Computed values

Al3 As5 B1 In1 [Cm] was studied in vdW-DF3-opt1 (remark: doubtful: it includes the strain energy of another functional's geometry), where its ΔH_f equals -0.2 eV/atom.
N1 O2 Sc1 Zr1 [Imma] was studied in PBEsol, where its ΔH_f equals -2.7 eV/atom.
Pd2AgAuZn [Cmcm] was studied in PET-OMat-S (machine-learned potential), where its ΔH_f equals -0.3 eV/atom.
B4 Cr1 Mo1 [P6/mmm] was studied in RPA@PBEsol (remark: doubtful: it includes the strain energy of another functional's geometry), where its ΔH_f equals -0.3 eV/atom.
SrSc2InGe [I4mm] was studied in PBEsol, where its ΔH_f equals -0.5 eV/atom.
Within r2SCAN, ordered Si0.4Ge0.6 [R3m] is found to have a ΔH_f of 0.0 eV/atom.
Au1 V8 [I4/mmm] was studied in PET-MAD-S 1.6 (machine-learned potential), where its ΔH_f equals -0.1 eV/atom.
Within r²SCAN-L, Mn1 P2 W1 [P63/mmc] (remark: doubtful) is found to have a ΔH_f of -0.5 eV/atom.